| crystal | symmetry | case | method | remark | result | expt. |
|---|---|---|---|---|---|---|
| clean anatase TiO2(101) with adsorbed O2 | - | molecular adsorption, coverage 0.86 nm⁻² | ωB97M-V//r2SCAN+rVV10 | not checked against measurements | adsorption energy (negative if bound) -0.22 eV | - |
| a 4-atom Ta cluster on Ir(111) | - | unreacted with the surface | r2SCAN+rVV10 | this method missed its lab check; rests on an intact structure that is metastable against reacting with the surface | energy of the heaped or upright form less the flat-lying form 1.43 eV | - |
| interstitial Co in amorphous CaMgSi2O6 | - | in the +3 charge state, mean over the most stable site of each cell | DFT-r2SCAN | this method missed its lab check; a learned potential made the glass | distance from Co to its nearest atom 1.83 Å | - |
| amorphous In-Ga-Zn oxide (In:Ga:Zn = 1:2:1) | - | O atom (bonded to 2 Ga and 1 Zn; 3.95 Å from the defect) at an O vacancy (charge +2; the missing O was bonded to 1 In and 2 Ga; nearest metals In at 1.8 Å, Ga at 1.9 Å, Ga at 2.2 Å, Ga at 3.5 Å and Zn at 3.7 Å) | LAK on r2SCAN geometries | such values missed their lab check; a learned potential made the glass; includes a lasting rearrangement of the glass | quadrupole coupling C_Q of ¹⁷O 3.03 MHz | - |
| gas-phase dissociative ionization e⁻ + GeH3(NMe2) → GeH3⁺ + NMe2 + 2 e⁻ | - | - | r2SCAN-D4//ωB97X-D3(BJ) | not checked against measurements | thermochemical threshold energy at 0 K 10.88 eV | - |
| SiCl4(ads) on TiN(111) with oxygen termination (1 ML, next nitrogen sites) and an H:O ratio of 1:3 in the terminating layer, H being bound to O | - | molecular adsorption, coverage 1.08 nm⁻² | r2SCAN+rVV10 | an idealized termination | shortest nonbonded distance from adsorbate Cl to surface H 2.72 Å; largest change in Si-Cl bond length on adsorption 0.002 Å | - |
| dissociative (e,2e) reaction of gas-phase SiF3(SH) leading to neutral SiF2(SH) and the F⁺ ion | - | - | r2SCAN-D4//ωB97X-D3(BJ) | not checked against measurements | thermochemical threshold energy at 0 K 24.21 eV | - |
| gas-phase dissociative ionization e⁻ + PhOMe → OPh + CH3⁺ + 2 e⁻ | - | parent molecule: anisole | ωB97M-V//ωB97X-D3(BJ) | - | thermochemical threshold energy at 0 K 12.47 eV | - |
| a-Al2O3 (7.2 OH/nm²) | - | reaction [C6H6N]* + MoO2Cl2 → Cl* + [C6H6N]MoO2Cl at a full inhibitor layer of aniline (bound by aniline + OH* → C6H6N* + H2O; 4.5 per nm²), 1.11 nm² of surface per supercell | HSE06-D3(BJ)//r2SCAN+rVV10 | not checked against measurements; one patch of a glass that a learned potential made; the slab has a lower form | reaction energy (from the separated reactants to the separated products) 0.09 eV | - |
| TaBr5 on Al-terminated Al3Ta(110) | - | - | r2SCAN+rVV10//rev-vdW-DF2 | the same calculation in rev-vdW-DF2 missed its lab check on binding energies | harmonic free energy of adsorption at 10 Pa (200 °C) -1.25 eV; harmonic free energy of adsorption at 10 Pa (300 °C) -0.98 eV; harmonic free energy of adsorption at 10 Pa (400 °C) -0.71 eV | - |
| transition state for gas-phase ligand exchange between Hf(CH3O)4 and AlH3 to give HfH(CH3O)3 and AlH2(CH3O) | - | S = 0 pathway, step 2 of 2 | ωB97X-D3(BJ) | - | Hf-O distance (bond that the reaction breaks) 3.57 Å; Hf-O Mayer bond order (bond that the reaction breaks) 0.03; Al-H distance (bond that the reaction breaks) 1.70 Å; Al-H Mayer bond order (bond that the reaction breaks) 0.52; Hf-H distance (bond that the reaction forms) 2.05 Å; Hf-H Mayer bond order (bond that the reaction forms) 0.41 | - |
| alpha-Ta5Si3 | I4/mcm | - | rev-vdW-DF2 | - | formation energy -0.58 eV/atom | formation enthalpy = -0.4339 eV/atom |